Simulation summary

## gaseous thd, name: the neutral radical of the 2,2,6,6-tetramethyl-3,5-heptanedionato ligand
ωB97M-V//ωB97X-D3(BJ) results
EA (adiabatic): 2.81 eV

## gas-phase ion-pair dissociation e⁻ + WHF → WF⁺ + H⁻ + e⁻
r2SCAN-D4//ωB97X-D3(BJ) results
remark: not checked against measurements
thermochemical onset at 0 K: 10.47 eV

## the gas-phase dissociation SnBrI → SnI + Br
ωB97M-V//ωB97X-D3(BJ) results
remark: not checked against measurements
D_0: 3.18 eV

## Si DB backed by three O atoms near the Si0.5Ge0.5(001)/SiO2 interface, Si0.5Ge0.5 strained to Si, 3.6 Å into the amorphous SiO2 from interface 2, total charge 0, reaction: Si• + H2O → Si-OH + H
r2SCAN + transition-state theory with a kT/h prefactor results
remark: one path at one site in one model; an end point may not be fully relaxed; not checked against measurements
log10(k_rev/s⁻¹) with zero-point energy correction at 125 °C: 3.0
log10(k_rev/s⁻¹) with zero-point energy correction at 400 °C: 7.3

## gaseous POF, name: fluorooxophosphorus
ωB97M-V//ωB97X-D3(BJ) results
ground-state multiplicity: 1

## bare MgO(100), intact adsorbed TiCl4, coverage 0.71 per nm²
r2SCAN on r2SCAN+rVV10 geometries results
remark: a bond of the surface opens
adsorbate-induced vacuum level shift relative to the adsorbate-free surface: 0.98 eV

## W(110) (clean surface), reaction Hf(MeCp)2Me(OMe) → Hf(MeCp)2(OMe)* + Me* (Hf(MeCp)2Me(OMe) = methoxo(methyl)bis(methylcyclopentadienyl)hafnium) at a full inhibitor layer of pyridine (bound by pyridine → C5H4N* + ½ H2; 4.7 per nm²), in-plane cell area 1.48 nm², pressure of the gas 10 Pa
transition-state theory on optB88-vdW//r2SCAN+rVV10 results
remark: not checked against measurements; from a constrained structure, not a true saddle; the final products' energy is unknown; with estimated vibrations
log10 of the site-normalised net rate (s⁻¹) at 150 °C, parallel reactions not considered: -51.6
log10 of the site-normalised net rate (s⁻¹) at 250 °C, parallel reactions not considered: -42.8
log10 of the site-normalised net rate (s⁻¹) at 350 °C, parallel reactions not considered: -36.7

## CHCC* dissociation to CH* + C2* on TaSi2(10-12)-Si
optB88-vdW//rev-vdW-DF2 results
remark: the same calculation in rev-vdW-DF2 missed its lab check; the surface itself rearranges
activation energy from the adsorbed reactant: 1.46 eV

## δ-Ni5Ga3, averaged over crystal orientations, single-crystalline, specularity p = 0, a axis shorter than b
PBEsol + a Boltzmann size-effect model results
remark: not checked against measurements; its bulk resistivity comes from a calculation that missed its lab check
square-wire resistivity at 295 K and 5 nm linewidth: 39.9 μΩ cm
square-wire resistivity at 295 K and 10 nm linewidth: 26.6 μΩ cm
square-wire resistivity at 295 K and 20 nm linewidth: 19.8 μΩ cm
square-wire resistivity at 295 K and 50 nm linewidth: 15.9 μΩ cm

## monoclinic HfO2, H–H defect pair (H_i–H_i), total spin moment of 1 μB in the +1 charge state and 0 μB in the 0 charge state, with a metastable structure in the 0 charge state
HSE06 results
remark: one charge is never the lowest (negative U); a lower electronic state was found; such energies were too low in their lab check
vertical absorption energy for exciting an electron from the defect at charge 0 to the conduction band: 1.02 eV

## methylated amorphous SiO2 with 2.8 × 10¹⁴ Si-CH3/cm² and 1.4 × 10¹⁴ OH/cm² (SiOCH model), reaction O-H* + Ru(chd)(CO)3 → O-Ru(CO)3(chd·H)* (Ru(chd)(CO)3 = tricarbonyl(1,3-cyclohexadiene)ruthenium) at a full inhibitor layer of bis(dimethylamino)dimethylsilane (bound by SiMe2(NMe2)2 + H* → SiC4H12N* + C2H7N; 0.7 per nm²), slab cell with a surface area of 1.45 nm²
ωB97M-V//r2SCAN+rVV10 results
remark: not checked against measurements; from a constrained structure, not a true saddle; one patch of a glass that a learned potential made; the slab may have a lower form
transition-state energy referenced to the reactants at infinite separation: 2.69 eV
activation energy E_a referenced to the adsorbed state: 3.38 eV
transition-state energy difference between the inhibited and uninhibited surfaces (inhibited − uninhibited, each at its best site): 2.13 eV

## alpha-Al2O3 (space group R-3c, No. 167), Fe substitutional on Al (Fe_Al), charge 0, spin 5/2, about C3 symmetry, nucleus: O with 3 Al at 1.85 to 1.97 Å and 1 Fe at 2.07 Å, 2.07 Å from the atom with the most spin, mean of 3 alike
r2SCAN on HSE06 geometries results
remark: in a test radical the isotropic part was over 25% off the all-electron value
¹⁷O hyperfine coupling (A_xx + A_yy + A_zz)/3: -11.3 MHz
uniaxial hyperfine constant b of the oxygen-17 nucleus (A∥ = a + 2b): -3.36 MHz

## TiSi (space group Pnma), H migration by the interstitial mechanism
RPBE on rescaled r2SCAN geometries results
remark: not checked against measurements
E_m (3D diffusion, without ZPE): 0.79 eV
ZPE-corrected 3D migration barrier (ZPE from r2SCAN): 0.81 eV

## Ru (space group P63/mmc), solute Au on the (0001) surface, unreconstructed, with the B step (close-packed, with a triangular microfacet), on the vicinal (01-19) surface with terraces 10.5 Å wide on average, between A and B steps in turn, one Au per 8.1 Å of step, with Au in place of a step-edge Ru atom
GGA-PBEsol results
vertical position with respect to the bulk-terminated step edge (positive upward): 0.12 Å
lateral position relative to the bulk-terminated step edge (lower-terrace side positive): 0.00 Å
shortest Au-Ru interatomic distance: 2.75 Å

## calcium–gallium neutral-atom pair in isolation, lowest electronic state found, unrestricted calculation
scalar-relativistic r2SCAN results
expectation value of S² at a separation of 0.2 Å: 3.76
expectation value of S² at a separation of 0.25 Å: 3.76
expectation value of S² at a separation of 0.3 Å: 0.75
expectation value of S² at a separation of 0.35 Å: 0.75
expectation value of S² at a separation of 0.4 Å: 0.75
expectation value of S² at a separation of 0.45 Å: 0.75

## aqueous oxidation of the Si-Si bond of SiH2-Si on an edge of a ten-atom cage cut from silicon and capped with H, as on a (100) face (a cluster model of silicon) by peracetic acid, extra explicit H2O: 3, etchant: 1 mol/L, mechanism: one-step oxidation
ωB97M-V/SMD//B3LYP-D4 results
remark: this method missed its lab check
Gibbs energy of activation at 25 °C taken as the largest increase from the reactants or any preceding minimum: 120.6 kJ mol⁻¹
base-10 logarithm of the per-bond Eyring rate in s⁻¹ at 25 °C and an etchant concentration of 1 mol L⁻¹: -8.3
per-bond log_10(k_TST/L mol⁻¹ s⁻¹) at 25 °C in the dilute limit: -8.3

## unsupported (112) nanosheet comprising 8 cationic layers of t-ZrO2 (P42/nmc), hkl in the 3.6 × 3.6 × 5.2 Å cell setting, 3 NH3/37 Å² adsorbed on each face
LDA on r2SCAN+rVV10 geometries results
remark: not checked against measurements; it may have no barrier to the lower form; some molecules are loosely bound and turn easily; sensitive to the arrangement of H; only metastable
magnitude of the vacuum-level offset between the two faces: 0.00 eV

## dissociation of adsorbed Mo(CH2CHCH2) into Mo* and CH2CHCH2* on Mo(110)
RPBE//rev-vdW-DF2 results
remark: this method puts whole depositions too far uphill
reaction energy at infinite separation of the adsorbed species: -0.20 eV

## CHCHCHCHCH* → CHCHCHCCH* + H* on the Si-terminated NbSi2(10-12) surface
r2SCAN+rVV10//rev-vdW-DF2 results
remark: not checked against measurements
reaction energy at infinite separation of the adsorbed species: -0.47 eV

## amorphous InGaZnO4 (cooled at 270 K/ps), O atom (bonded to 1 In and 2 Ga; 2.65 Å from the defect) at an O vacancy holding two H (charge 0; as two H on metals; the missing O was bonded to 1 In, 1 Ga and 2 Zn; nearest metals Ga at 1.8 Å, Zn at 2.0 Å, In at 2.2 Å, Zn at 2.3 Å and In at 3.6 Å)
HSE06 on r2SCAN geometries results
remark: such values missed their lab check; a learned potential made the glass
C_Q(¹⁷O): 6.62 MHz

## gas-phase reaction ZnCl(NHtBu) → ZnCl(NH2) + Me2C=CH2
r2SCAN-D4//PBE0-D3(BJ) results
remark: not checked against measurements
reaction enthalpy at 298 K: 63.1 kJ mol⁻¹

## rhodium cluster (n = 2) on a bare ZrN(100) substrate, most favorable adsorption geometry found, cluster unreacted with the surface
GGA-PBEsol results
remark: the same calculation in r2SCAN+rVV10 missed its lab check
E_b = [n E_adatom/slab − E_cluster/slab − (n − 1) E_slab]/n: 0.32 eV
adatom detachment energy (one atom, final state an isolated adatom): 0.65 eV
energy per metal atom referenced to the bulk phase of the metal: 1.12 eV
cluster binding energy per atom with respect to atoms in vacuum (> 0 if bound): 5.56 eV

## adsorbed cyclo-CH2CH2CH2CH2CH2CH2CHCH on the (111) surface of copper
rev-vdW-DF2 results
remark: this method missed its lab check on binding energies
adsorption free energy in the harmonic approximation at 200 °C and 10 Pa: 0.49 eV
adsorption free energy in the harmonic approximation at 300 °C and 10 Pa: 0.76 eV
adsorption free energy in the harmonic approximation at 400 °C and 10 Pa: 1.02 eV

## gas-phase dissociation EtCOMe → CH3CH2CO + CH3, parent molecule: 2-butanone
r2SCAN-D4//ωB97X-D3(BJ) results
remark: not checked against measurements
D_0: 3.30 eV

## TiSi2(0 0 1) (space group Fddd, No. 70), C54 structure, axes b < a < c, 17.0 Å slab, relaxed in the 1×1 cell, cut between atomic planes 2.13 Å apart, with Ti and Si outermost on both sides, for the Si atom 2.14 Å below the outermost atom
r²SCAN results
outward relaxation relative to the bulk-terminated position: -0.02 Å
displacement parallel to the surface from the ideal bulk site: 0.01 Å
net Bader charge: -0.59 e
nearest-neighbor Si-Si distance: 2.464 Å

## amorphous In-Ga-Zn oxide (In:Ga:Zn = 1:2:1), Ga atom (neighbours O at 1.82, 1.85, 1.88 and 1.91 Å; nearest metal Ga at 2.74 Å), defect-free, quenched sample 1
r²SCAN results
remark: not checked against measurements; a learned potential made the glass
initial-state gallium 1s core-electron binding energy minus its mean value in the film without defects: 0.09 eV

## dissociation of C3H7NO2 into H⁺ and C3H6NO2⁻ in aqueous solution, ligand, in any protonation state: β-alaninate
ωB97M-V/SMD//B3LYP-D4 with 12 explicit outer waters plus a DLPNO-CCSD(T) correction found without them results
remark: the method's mean absolute error on like measurements is 1.0 log units
acid ionization constant (pK_a) at 25 °C: 10.2

## β-Si3N4(0001) surface with 6.0 NH2/nm² and 6.0 NH/nm², reaction N-H* + SiH2Cl2 → N-SiHCl2* + H2 (first ligand exchange), lateral cell size 1.50 nm²
HSE06-D3(BJ)//r2SCAN+rVV10 results
remark: other bonds change too
calculated final-state band gap E_g of the thin slab (with surface states, without any gas-phase product): 4.50 eV
top of the slab's occupied states referenced to vacuum after the step once any gaseous product has left: -5.41 eV
vacuum-referenced LUMO level of the slab after the step and desorption of any gaseous product: -0.91 eV

## diamond cubic Si (space group Fd-3m), In on Si's site, charge 0, spin 1/2, about Cs symmetry, nucleus: Si with 4 Si at 2.35 to 2.36 Å, 6.14 Å from the atom with the most spin, mean of 2 alike
HSE06 results
remark: the cell is far too small for this state; the isotropic part lacks core polarization
smallest-magnitude principal value of the ²⁹Si hyperfine tensor: 1.22 MHz
median-magnitude eigenvalue of A(²⁹Si): 1.45 MHz
²⁹Si HF tensor principal value A_ii (largest in magnitude): -9.05 MHz

## Al-doped rutile TiO2 with 2 Al replacing Ti and 1 O vacancy per 8 formula units, lowest arrangement found, (101) film at 0% biaxial strain, space group Cm, the ideal rutile cell's axes, single domain at 0 K and fixed strain
GGA-PBEsol results
remark: the same calculation in r2SCAN+rVV10 missed its lab check; undoped rutile TiO2 comes out much too soft
mean zero-frequency dielectric permittivity ε(0): 45.3
out-of-plane static dielectric constant: 67.0
total (electronic + ionic) dielectric constant along a: 29.2
static permittivity in the b direction: 29.1
static dielectric tensor component ε_cc: 77.7

## gas-phase electron-impact dissociative ionization Al(NH2) + e⁻ → Al⁺ + NH2 + 2e⁻
PBE0-D3(BJ)//ωB97X-D3(BJ) results
remark: not checked against measurements
thermochemical onset at 0 K: 10.29 eV

## ZnO (wurtzite), Mg content 50% of cation sites, (0001)-oriented film at -2% epitaxial strain, biaxial, one Zn24Mg24O48 special quasirandom structure, uniform switching through the hexagonal layered (h-BN-type) phase
LDA results
remark: the same calculation in r2SCAN+rVV10 missed its lab check; real films switch at far lower fields
E_c,int from the path's maximum slope, forward direction: 33.6 MV/cm
homogeneous-switching coercive field from the path's steepest slope, backward: 33.6 MV/cm